Compound & Space group & System & Method & Result \\
\hline
Al$_2$F$_7$Tl & Cmcm, no. 63 & - & r²SCAN+rVV10 & shear modulus G 39.4 GPa; modulus of elasticity 96.1 GPa \\
Cl$_3$CuRb & I4/mcm, no. 140 & element: Cu & r²SCAN+U+V (U and V by linear response) & largest atomic magnetic moment from r²SCAN+U+V 0.63 μ_B \\
NbFe3Co4 & Im-3m & - & r²SCAN & magnetic moment per atom 1.88 μB per atom \\
Br$_2$CsF & P2$_1$/m, no. 11 & - & r²SCAN+rVV10 & shear modulus G 4 GPa; modulus of elasticity 10.9 GPa \\
BaHfS$_3$ & P6$_3$/mmc, no. 194 & - & HSE06 & calculated minimum vertical gap between the valence and conduction bands 0.84 eV \\
BaF$_6$OV$_2$ & Cc, no. 9 & - & r²SCAN & largest atomic magnetic moment 1.49 μ_B; μ$_{0M}$ 0.36 T; energy gain of the FM state over the most stable alternative spin configuration 2 meV per magnetic atom \\
F$_4$MnZn & I4$_1$md, no. 109 & - & r²SCAN+U+rVV10 & enthalpy of formation -2.77 eV/atom \\
Mn3Fe2O2F8 & Pnnm & - & r²SCAN+U & magnetic moment per atom 0.00 μB per atom \\